{"compound": "bilayer with PdSe2 on top of WS2", "method": "r²SCAN+rVV10 with HSE06 band edges", "remark": "this method failed a lab check: barrier for holes", "valence-band offset (WS2 minus PdSe2) [eV]": 0.146}
{"compound": "YSe(100)/AuSn(10-11)", "method": "r²SCAN+rVV10", "work of separation (WoS) [J/m2]": 1.48, "smallest cross-interface atomic separation [angstrom]": 2.79, "contact potential difference [eV]": -2.06}
{"compound": "SrTiO3–K0.5Ag0.5NbO3 heterointerface (substrate: NdGaO3(001))", "method": "a dielectric-dependent hybrid + SOC", "valence-band offset (SrTiO3 minus K0.5Ag0.5NbO3) [eV]": -0.437, "theoretical bandgap of SrTiO3 [eV]": 3.52, "theoretical bandgap of K0.5Ag0.5NbO3 [eV]": 2.43}
{"compound": "R-3m NaN3(11-20) on R-3 BaSnF6(11-20)", "method": "r²SCAN+rVV10", "work of separation (WoS) [J/m2]": 0.505, "smallest cross-interface atomic separation [angstrom]": 2.29, "interface dipole Δ [eV]": -0.441}
{"compound": "NaTa0.25Nb0.75O3/SrTi0.75Ge0.25O3 on KTa0.5Nb0.5O3(001)", "method": "a dielectric-dependent hybrid + SOC", "remark": "this method failed a lab check: barrier for electrons", "conduction-band offset (SrTi0.75Ge0.25O3 minus NaTa0.25Nb0.75O3) [eV]": 0.428}
{"compound": "InP(100)/NaBr(100)", "method": "r²SCAN+rVV10", "work of separation (WoS) [J/m2]": 0.512, "smallest cross-interface atomic separation [angstrom]": 2.94, "interface dipole Δ [eV]": 1.04}
{"compound": "Rb2Te(110)/BaSnO3(100), coincidence cell 2", "method": "r²SCAN+rVV10", "work of separation (WoS) [J/m2]": 0.875, "smallest cross-interface atomic separation [angstrom]": 2.80, "interface dipole Δ [eV]": -0.862}
{"compound": "bilayer with HgI2 on top of HfS2", "method": "r²SCAN+rVV10", "areal binding energy [meV/Å^2]": 9.94, "interlayer distance d [angstrom]": 3.54, "interface dipole Δ [eV]": -0.0442}